First-principles data

compound, symmetry, functional, calculated band gap [eV]
Ir1 Li1 Y2, Fm-3m, r2SCAN, 0.00